crystal, space group, case, method, remark, net spin moment of the cell [μB], largest spin moment on one atom [μB]
Ag3Cu3P2S8, P1, "Zn substituting for Cu (site 2 of 3), 1 in 6", GGA-PBEsol, -, 0.937, 0.181
SrPbTi2O6, P-1, "neutral Ti vacancy defect (site 1 of 2), calculated in a cell of 40 atoms", GGA-PBEsol, -, 2, 0.794
Cs2US4, I4/mmm, "vanadium at the U position, 1-in-5 replacement", HSE, -, 1, 0.312
6H-Ba4Ta2O9, P63/m, "Hf at the Ba position (site 2 of 3), 1-in-8 replacement", GGA-PBEsol, doubtful, 0.248, 0.053